B2 IrY
functional: r2SCAN
Neel temperature: 79 K
mean field temperature: 107 K
Curie Weiss temperature: 101 K
magnon bandwidth: 661 meV

Au4SrSb in F-43m, Au-197 Moessbauer spectrometry
functional: r2SCAN
quadrupole splitting (Au): -2.64 mm/s
field gradient Vzz (Au): -24.9 ×10²¹ V/m²
field gradient's asymmetry (Au): 0.00

AgBa6N2 in C2/m
functional: r²SCAN+rVV10
field gradient Vzz (Ag): -5.87 ×10²¹ V/m²
field gradient's asymmetry (Ag): 0.64
field gradient Vzz (N): 1.13 ×10²¹ V/m²
field gradient's asymmetry (N): 0.92
quadrupole coupling size (N): 0.558 MHz
highest NQR line (N): 0.547 MHz

CsFeMo2O8 in P-3
functional: r²SCAN with spin–orbit coupling
orbital moments (spins along [−0.09 −0.10 1], Fe): 0.011 μB
orbital moments (spins along [1 −0.08 0.01], Fe): 0.011 μB

GaP3O9 in P21/c, at 600 K
functional: r2SCAN
frequency below which heat is carried (90%): 272 cm-1

RuFeBa4O8 in Cmmm
functional: r²SCAN with spin–orbit coupling
magnetic anisotropy constant: 0.013 MJ/m³
magnetic anisotropy energy: 0.0090 meV per magnetic atom

Np2Tl3LiS6 in C2/m
functional: r²SCAN+rVV10
volume: 25.4 Å³/atom

stannite CuZn2InS4 in I-42m, F on S's site
functional: HSE06
transition level above valence band (+1/-1): 1.52 eV
transition level below conduction band (+1/-1): 0.53 eV

CuLaS2 in P2_1/c, H at an interstitial site (H_i)
functional: DD-RSH-CAM
transition level above valence band (+1/-1): 1.47 eV
transition level below conduction band (+1/-1): 0.99 eV

Ga2NiHf6 in P-62m, neutral Ga vacancy (V_Ga), Ga-rich
functional: r2SCAN
remark: ends as Ni on Ga's site, 4.8 Å from a vacancy of Ni
defect formation energy: 3.03 eV

InCuTe2 in I-42d, geometry from r2SCAN plus rVV10 nonlocal correlation
functional: G0W0 from r²SCAN
computed band gap: 0.97 eV
measured: band gap 1.01 eV (chalcopyrite)

ZnTe(110) on top of PdSe2(001)
functional: r²SCAN+rVV10 with HSE06 band edges
conduction offset (film less substrate): 1.02 eV

Rh3CoLa8 in R-3m
functional: r2SCAN
spin polarisation of current: 1 %

NiN2S2 in C2/m
functional: r²SCAN+rVV10 shifted to the HSE06 gap
direct absorption at 589 nm: 52 per μm

AuNa2Rb3P2 in P6_3/mmc
functional: r²SCAN+rVV10
quadrupole coupling size (Au): 897 MHz
highest NQR line (Au): 448 MHz

Pu2CsO6 in P-1
functional: r2SCAN
cohesive energy: 5.44 eV/atom
density: 6.84 g/cm³

Ta7Cu3O19 in P6_3/m
functional: r²SCAN with spin–orbit coupling
remark: The undoped crystal's own electrons and holes change the coefficient by 10 μV/K or more up to 10¹⁸ per cm³ at 900 K, and the second set's often at heavier doping and lower temperature too. Those values hang on the gap, and on giving electrons and holes the same relaxation time. r2SCAN usually makes a gap too narrow. In the DFT code and without spin-orbit coupling, HSE06 gives these bands a gap of 2.45 eV
undoped Seebeck coefficient (600 K): -914 μV/K

Sn3Au2Y2 in Cmcm
functional: r2SCAN
field gradient Vzz (Au): 18.5 ×10²¹ V/m²
field gradient's asymmetry (Au): 0.21
quadrupole coupling size (Au): 244 MHz
highest NQR line (Au): 123 MHz

RbK2CrF8 in P2/m
functional: r²SCAN+U
hole mass (at 15° from [10−1]): 28 m_e
hole mass (along b): 34 m_e
hole mass (at 13° from [101]): 44 m_e

ordered Ba0.5Sr0.5Al2O4 in Imm2
functional: r2SCAN
remark: signs depend on the cell's orientation
ions' part of the Pockels coefficient (r23): 0.00 pm/V
ions' part of the Pockels coefficient (r33): -0.44 pm/V

YAuGa in Pnma, 197Au Mössbauer spectrum
functional: r2SCAN
quadrupole splitting (Au): 2.09 mm/s
field gradient Vzz (Au): 19.6 ×10²¹ V/m²
field gradient's asymmetry (Au): 0.15

Pd4RhV5 in P4/mmm
functional: r²SCAN with spin–orbit coupling
magnetic anisotropy energy: 0.016 meV per magnetic atom

Mg3ScLa12 in P4/mmm
functional: r2SCAN
field gradient's asymmetry (Sc): 0.00

MgSiO3 in Pbca, neutral Si vacancy, site 8c at 0.2 0.03 0.84, Si-rich
functional: r2SCAN
unrelaxed formation energy: 15.87 eV
change of net moment: 2 μB